DFT results

SrPb4Se5 (I4/m, #87), temperature: 600, bands: hse06, carriers: electrons, doping: 19 / AMSET without the carriers' screening of phonons (r²SCAN's bands fitted to HSE06's, with spin-orbit coupling) / μe (AMSET, 600 K): 39 cm²/(V s) / AMSET electron mobility along the second-best axis at 600 K: 27 cm²/(V s) / POP share of the total electron scattering rate at 600 K (pure crystal): 97 % / inverse electron lifetime due to polar phonons in the impurity-free crystal at 600 K: 171.0 per ps / electron mobility at n = 10¹⁹ cm⁻³ and 600 K (AMSET): 38 cm²/(V s) / electrical conductivity σ calculated with AMSET for 10¹⁹ cm⁻³ electron doping at 600 K: 61 S/cm
Tl2ReTcSe4 (R-3) / r²SCAN+rVV10 / density: 8.34 g cm⁻³ / E_hull (compound itself excluded from the hull): 15 meV/atom / E_coh per atom: 4.27 eV/atom
TiS2 (R-3m), gap: HSE06 / r²SCAN+D4 with the gap of HSE06, with independent particles / thickness needed to block 193 nm light to OD 3: 58 nm / index of refraction of the film at 193 nm: 1.33 / Im(ñ) of the film at 193 nm: 1.89
Sc2TeO6 (P42/mnm), (100) surface / r2SCAN meta-GGA / γ_surf: 1.34 J m⁻²
ordered NiGe0.5Si0.5 (P2_1/m, #11) / G0W0@r²SCAN / G0W0 electron lifetime at 2 eV: 10.1 fs / G₀W₀ IMFP for 2 eV electrons: 7.7 nm / G₀W₀ IMFP for 5 eV electrons: 1.9 nm / quasihole lifetime at 2 eV from one-shot GW: 10.8 fs / G0W0 hole inelastic mean free path at 2 eV: 1.3 nm
Fe5Co24 (100) (I-43m, #217) / r2SCAN meta-GGA / γ_surf: 2.44 J m⁻²
Cu2ZnSiSe2S2 (C2) / AMSET without the carriers' screening of phonons (r²SCAN's bands fitted to HSE06's, with spin-orbit coupling) / POP share of the total electron scattering rate at 600 K (pure crystal): 94 % / best-to-worst-axis S²σ ratio at 600 K from AMSET, at the electron concentration that maximizes the best-axis S²σ: 1.2 / AMSET power factor at 600 K and optimal electron doping along the most favourable axis: 6.1 μW/(cm K²) / electrical conductivity σ calculated with AMSET for 10¹⁹ cm⁻³ electron doping at 600 K: 149 S/cm / electron mobility at n = 10¹⁹ cm⁻³ and 600 K (AMSET): 93 cm²/(V s)
GeS2 (Cmmm, #65) / r²SCAN+rVV10 / calculated smallest valence-to-conduction band separation at the same k-point: 1.44 eV
SeO2 (P2_1, #4) / r²SCAN+rVV10 / net spin moment: 0.00 μB per atom
PbYBiZrO6 (R3) / HSE06 with spin-orbit coupling / difference between the minimum direct gap and the fundamental gap (HSE06+SOC): 0.06 eV / valley splitting Δv of the valence band edge at the HSE06 level: 10 meV / HSE06 Rashba fraction of the CBM spin texture: 49 %
ordered Hf0.75Zr0.25B (Pmm2, #25), spin-orbit: if heavy / Ziman's formula (on r²SCAN's electron-phonon coupling, with PBEsol's spin-orbit correction) / phonon-limited TCR at 300 K (r2SCAN, including any SOC correction): 0.420 % per K
ε-Cu3Sn (001) (Pmmn, #59) / r2SCAN meta-GGA / γ_surf: 0.89 J m⁻²
Cu9Be4AuSi4B2S20 (I-4, #82) / r2SCAN meta-GGA / shear modulus μ: 47 GPa / modulus of elasticity: 122 GPa
Au2InAlTe4 (I222) / r2SCAN meta-GGA / net spin moment: 0.00 μB per atom
Ac2PbSe (P4/mmm) / linear response in r²SCAN / electron-phonon coupling constant λ (r2SCAN): 0.11
LiSiB6 (Cmce), start: r²SCAN / G0W0@r²SCAN / lowest direct r2SCAN+G0W0 bandgap: 3.10 eV / difference between the direct and fundamental band gaps (G0W0 from r2SCAN): 0.55 eV